formula	symmetry	case	method	remark	result	measured
NdNi2In	Pmma	(101) surface, ending in Ni over In	r2SCAN meta-GGA	-	work function φ 4.21 eV	-
PtS2	R-3m, #166	point defect Cr_Pt, in the growth environment that most promotes this defect	r2SCAN+rVV10 with HSE06 band edges	further charges may be stable	formation energy (charge +2, Fermi level at VBM) 1.54 eV; formation energy (charge 0, Fermi level at VBM) 1.08 eV; formation energy (charge -1, Fermi level at VBM) 1.30 eV	-
δ-SrSiO3	-	-	r2SCAN meta-GGA	-	energy above the ground-state hull 16 meV atom⁻¹; cohesive energy per atom 6.25 eV per atom; ρ 3.84 g cm⁻³	SrSiO3 (monoclinic, C2/c): density = 3.65 g/cm³
CdZnGe2P4	I-4, #82	(100) slab, top layer 2 P, then CdZnGe2, from the bulk band edges	r2SCAN meta-GGA	-	ionisation energy 5.32 eV	-
beta-Zn2P2O7	C2/m, #12	point defect O_i	HSE06 hybrid DFT	further charges may be stable	E(-2/0) - E_VBM 2.35 eV; E_CBM - E(-2/0) 3.58 eV	-
GdCd2	P6/mmm, #191	(10-11) slab, top layer Cd, then Gd	r2SCAN meta-GGA	-	isotropic surface stress f (tensile positive) 0.6 N/m	-
beta-Ga2O3	C2/m	S on O's site next to Ti on Ga's site	HSE06 hybrid DFT	shallow levels aren't counted	lowest stable charge state 0 e	-
stannite Cu2HgSnSe4	I-42m	dilute Si solute	r2SCAN meta-GGA	it replaces Sn	ΔH_sol at saturation 0.14 eV; ΔV -16.9 Å³ per solute atom	-
Ga2V3O8	Cmce, #64	(001) slab, top layer Ga, then 2 O	r2SCAN meta-GGA	-	work function φ 4.72 eV	-
HfZrO4	Pc, #7	(Mg_Hf + Al_Hf) complex, alloy in an ordered configuration	HSE06 hybrid DFT	the host may rearrange around Al_Hf–Mg_Hf(0)	defect magnetic moment μ in the q = 0 state 1 μB	-
Nb6SbTe	Pm-3, #200	(110) slab, top layer a half layer of SbTe, then 2 Nb	r2SCAN meta-GGA	-	work function φ 3.95 eV	-
zinc blende AlAs	F-43m, #216	(V_Al + O_As) complex	r2SCAN meta-GGA	-	E(0/+1) - E_VBM -0.10 eV; E(-1/0) - E_VBM 0.56 eV; E(-2/-1) - E_VBM 0.89 eV	-
Ba2InGa4Al3	P-4m2	(001) surface, ending in half a plane of Ba over Al and, on the other side, ending in half a plane of Ba over Ga	r2SCAN meta-GGA	-	mean surface energy γ 1.00 J m⁻²; mean tensile surface stress averaged over in-plane directions 0.8 N/m	-
α-Al2O3	-	point defect Si_Al	HSE06 hybrid DFT	some electrons of Si_Al(-2) may be the host's own; some electrons of Si_Al(-3) may be the host's own	E(-3/-2) - E_VBM 7.89 eV; E_CBM - E(-3/-2) 0.22 eV	-
BaCoOS	Cmcm	(010) surface, ending in S over Ba	r2SCAN meta-GGA	-	vertical relaxation of surface sulfur (negative towards the centre of the slab) -0.01 Å	-
InSiSe3	C2/m, #12	point defect As_Se, Wyckoff position 4i (0.31, 0, 0.39), at the chemical potential limit that most favours the defect	r2SCAN+rVV10 with HSE06 band edges	-	formation energy (charge -1, Fermi level at VBM) 1.06 eV	-